## (001) face of silicon (2×1 structure, rest of the surface covered with H), band of the umbrella of SiH3 bonded to Si (one mode per cell) at the reacting site after the step Si2H6(g) → Si2H5* + H* (at the two atoms of one dimer (bare Si and bare Ge)), slab model with a cell area of 2.4 nm²
r2SCAN+rVV10 results
remark: the product may have lower forms
harmonic wavenumber: 865 cm-1
harmonic freq. (deuterated, H → D): 640 cm-1

## the gas-phase abstraction GaF3 + H → GaF2 + HF
transition-state theory with Eckart tunneling on PW6B95-D3(BJ)//ωB97X-D3(BJ) results
common logarithm of the high-pressure limiting rate coefficient in cm³ molecule⁻¹ s⁻¹ at 100 °C: -13.3
common logarithm of the high-pressure limiting rate coefficient in cm³ molecule⁻¹ s⁻¹ at 200 °C: -12.7
common logarithm of the high-pressure limiting rate coefficient in cm³ molecule⁻¹ s⁻¹ at 300 °C: -12.2
common logarithm of the high-pressure limiting rate coefficient in cm³ molecule⁻¹ s⁻¹ at 400 °C: -11.9

## low-density a-InGaZnO4 (ρ = 4.75 g/cm³), Ga atom (bonded to 4 O; 3.66 Å from the defect) at interstitial H (charge +1; as a hydroxyl; nearest metals Ga at 2.5 Å, In at 2.8 Å, In at 2.9 Å, In at 3.0 Å and In at 3.0 Å)
r2SCAN meta-GGA results
remark: such values missed their lab check; a learned potential made the glass; includes a lasting rearrangement of the glass
quadrupole interaction constant C_Q of the ⁷¹Ga nucleus: 21.7 MHz
quadrupolar asymmetry parameter η_Q: 0.50

## the reaction W(OH)Cl4* → WCl4* + OH* on W(110)
r2SCAN+rVV10//rev-vdW-DF2 results
remark: the same calculation in rev-vdW-DF2 missed its lab check
E_a from the adsorbed reactant: 0.14 eV

## Cl-covered Si(001)-2×1, reaction BH3(g) + Cl* → BH2* + HCl(g) (exchange with a surface group; the two bonds swap partners) at a surface Ge atom next to Si, 2.36 nm² cell
HSE06-D3(BJ)//r2SCAN+rVV10 with a CCSD(T) cluster correction results
remark: not checked against measurements
forward barrier from the adsorbed state: 2.03 eV
energy of the transition state with respect to the infinitely separated reactants: 1.81 eV
reverse activation energy relative to the adsorbed products: 1.77 eV
overall kinetic barrier (largest E_later − E_earlier over all pairs of states, counting desorption): 2.03 eV

## Zn at the coincidence interface of Cu(111) with Ru(0001), one solute atom per 0.72 nm², matched at 13:12 surface cells, rotated by 16.1°, Ru strained by -2.7% and -2.7%
RPBE results
remark: not checked against measurements; an idealized interface, with no sites tried inside the Ru
solute segregation energy to the lowest-energy site from a substitutional site in bulk Cu (negative if bound): -0.15 eV

## aqueous [Cu(C2O4)(H2O)]⁻, distorted T-shaped, singlet, ligand bound by 2 carboxyl O; ligand, in any protonation state: oxalate
B3LYP-D4/C-PCM with no outer waters results
highest harmonic frequency: 3815 cm-1

## Si2N2O (space group Cmc21), B on Si's site, charge -1, C1 symmetry, local vibrational mode: the 3rd highest of 3, in a phonon gap
RPBE at r2SCAN's lattice results
remark: its lab check passed, but had no case like this; may lie within the host's longitudinal optical band
harmonic wavenumber: 780 cm-1